First-principles data

HSE06 run on Zr3Sc6SO2 [C2/m] finished: computed band gap = 0.00 eV
HISS run on Mg6Ir2Ag [P-3m1], (11-20) surface, 9.1 Å film finished: density of states within about 0.2 eV of the Fermi level = 0.381 states/eV per atom
PET-OMat-S (machine-learned potential) run on Ta2W3Mo4 [P-3m1] finished: volume = 16.4 Å³ per atom
rMS-RPBEl run on (100)-oriented ST12 Ge surface, 14.8 Å film, hydrogen-capped finished: ionization potential = 4.79 eV